DFT results

compound; space group; case; functional; remark; result
CHCHNH adsorbed on the Al-terminated Ni2Al3(10-11) surface; -; -; rev-vdW-DF2; this method missed its lab check; formation energy relative to CH4(g), NH3(g) and H2(g) 0.90 eV
zirconium trialuminide; I4/mmm, #139; substrate-free layer, 1.27 nm thick, parallel to the (110) plane, D0_23, 9 layers, both faces aluminum-terminated; PBEsol on rescaled r2SCAN geometries; not checked against measurements; "energy ΔE above the bulk crystal at T = 0 K with Al metal as the reservoir for atoms in excess of stoichiometry 0.228 eV per atom; excess energy normalised by nominal surface area (T = 0 K, extra atoms referred to aluminum metal) 1.36 J m⁻²"